Formula & Symmetry & Case & Functional & Remark & Result & measured \\
\hline
trigonal ordered VS0.5Se1.5 & P3m1 & (0001) in-plane biaxial strain of +2% & PBE+D3(BJ) & - & N(E) within ~0.2 eV of E_F 0.376 states/eV per atom; spin polarisation near the Fermi level -45.67 %; highest spin magnetic moment among all atomic sites 0.853 μ_B; elastic strain energy 7.791 meV atom⁻¹; mean in-plane normal stress in the tension-positive convention 3.510 GPa & - \\
orthorhombic ZrMoGeSi3 & Amm2 & - & SCAN & - & N(E) within ~0.2 eV of E_F 0.371 states/eV per atom & - \\
C16 Zr2Fe & - & - & DFT-r2SCAN & - & N(E) within ~0.2 eV of E_F 0.871 states/eV per atom & - \\
hexagonal AlP & P-6m2 & - & DFT-PBEsol & - & N(E) within ~0.2 eV of E_F 0.307 states/eV per atom; average band velocity magnitude at E_F 11.46 10⁵ m/s; energy difference ΔE with respect to the wurtzite phase 400.6 meV atom⁻¹ & - \\
MgCu2-type SrAl2 & Fd-3m & - & revTPSS & - & N(E) within ~0.2 eV of E_F 0.504 states/eV per atom & - \\
NiAs-type MoN & P63/mmc & +2.25% biaxial strain in the (0001) plane & RPBE & - & N(E) within ~0.2 eV of E_F 0.479 states/eV per atom; average band velocity magnitude at E_F 6.767 10⁵ m/s & - \\
NbWS4 & - & sheet, +2% uniaxial strain in its plane, at right angles to a shortest lattice vector & DFT-r2SCAN & - & N(E) within ~0.2 eV of E_F 0.405 states/eV per atom & - \\
Hf2Mo2CN3 & R-3m & - & DFT-PBEsol & - & N(E) within ~0.2 eV of E_F 0.469 states/eV per atom & - \\
cubic MgNi2Ga & Fm-3m & - & DFT (LDA) & - & N(E) within ~0.2 eV of E_F 0.568 states/eV per atom; average band velocity magnitude at E_F 5.628 10⁵ m/s; VRH shear modulus G 52.02 GPa; VRH Young's modulus 140.3 GPa; elastic stiffness coefficient c11 176.7 GPa; elastic stiffness coefficient c12 144.1 GPa & - \\
tetragonal PtCd3Se3Te & P4/mmm & - & DFT-PBE & doubtful & N(E) within ~0.2 eV of E_F 0.273 states/eV per atom & - \\
δ-TiH2 & - & under an applied pressure of 4.5 GPa & DFT-PBE & - & N(E) within ~0.2 eV of E_F 0.567 states/eV per atom; average band velocity magnitude at E_F 1.935 10⁵ m/s; Drude plasma energy ħω_p averaged over directions 2.926 eV; directionally averaged resistivity–mean free path product 10.72 10⁻¹⁶ Ω m² & - \\
SnSi4Ge5 & R3m & +1.6% uniaxial strain along [0001] & DFT-PBEsol & - & N(E) within ~0.2 eV of E_F 0.084 states/eV per atom; elastic strain energy 2.392 meV atom⁻¹; uniaxial stress σ (positive in tension) 2.163 GPa & - \\
monoclinic Hf3ZrCN3 & Pm & under uniaxial strain of +0.8% in the [100] direction & DFT-PBEsol & - & N(E) within ~0.2 eV of E_F 0.266 states/eV per atom; elastic strain energy 1.159 meV atom⁻¹; uniaxial stress σ (positive in tension) 4.135 GPa & - \\
tetragonal RhCuAl4 & P4/mmm & - & DFT-PBEsol & - & N(E) within ~0.2 eV of E_F 0.454 states/eV per atom & - \\
rhombohedral ordered Sn0.25Ge0.75 & R3m & (11-20) in-plane biaxial strain of -1% & DFT-PBEsol & - & N(E) within ~0.2 eV of E_F 0.063 states/eV per atom; elastic strain energy 2.117 meV atom⁻¹; mean in-plane normal stress in the tension-positive convention -1.262 GPa & - \\
Rh & - & - & rSCAN & - & N(E) within ~0.2 eV of E_F 1.258 states/eV per atom; average band velocity magnitude at E_F 6.336 10⁵ m/s; VRH shear modulus G 163.0 GPa; VRH Young's modulus 410.1 GPa; elastic stiffness coefficient c11 445.7 GPa; elastic stiffness coefficient c12 201.1 GPa & shear modulus = 150 GPa (fcc, 293 K), Young's modulus = 379 GPa (293 K, low reliability), C11 = 413 GPa (single crystal), C12 = 194 GPa (single crystal) \\
HfN & P63/mmc & +1.2% uniaxial strain along [0001] & DFT-PBEsol & - & N(E) within ~0.2 eV of E_F 0.269 states/eV per atom; elastic strain energy 2.564 meV atom⁻¹; uniaxial stress σ (positive in tension) 6.184 GPa & - \\
TiVCN & P3m1 & on the lattice of TiNbCN & DFT-PBEsol & - & N(E) within ~0.2 eV of E_F 0.795 states/eV per atom; average band velocity magnitude at E_F 2.063 10⁵ m/s; spin polarisation near the Fermi level 15.92 %; highest spin magnetic moment among all atomic sites 0.380 μ_B; Drude plasma energy ħω_p averaged over directions 3.291 eV; Drude plasma frequency for light polarized in the basal plane 3.578 eV & - \\
ScTaMgAs & Pmmn & on the lattice of ScTaInAs & DFT-PBEsol & - & N(E) within ~0.2 eV of E_F 0.645 states/eV per atom & - \\
rhombohedral TiAlO3 & R-3 & - & SCAN & doubtful: the average over energy may be far from the value at the Fermi level itself, and can even change the other way & N(E) within ~0.2 eV of E_F 0.386 states/eV per atom & - \\
orthorhombic Mn2PdNi5 & Pmmm & - & DFT-PBEsol & - & N(E) within ~0.2 eV of E_F 1.087 states/eV per atom; spin polarisation near the Fermi level 8.30 %; highest spin magnetic moment among all atomic sites 3.212 μ_B & - \\
orthorhombic TiSi & Cmmm & - & WC & - & N(E) within ~0.2 eV of E_F 0.593 states/eV per atom & - \\
hexagonal Ag3Sb & P-6m2 & (0001) in-plane biaxial strain of -2% & vdW-DF2 & doubtful & N(E) within ~0.2 eV of E_F 0.366 states/eV per atom; average band velocity magnitude at E_F 9.520 10⁵ m/s & - \\
tetragonal Cu2AlSe2 & I4/mmm & in the Cu2TlSe2 lattice & DFT-PBEsol & - & N(E) within ~0.2 eV of E_F 0.508 states/eV per atom; Drude plasma energy ħω_p averaged over directions 3.575 eV; Drude plasma frequency for light polarized in the basal plane 3.782 eV; bare c-axis plasma frequency ω_p,c 3.119 eV; directionally averaged resistivity–mean free path product 17.89 10⁻¹⁶ Ω m²; ab-plane ρ × λ 15.69 10⁻¹⁶ Ω m² & - \\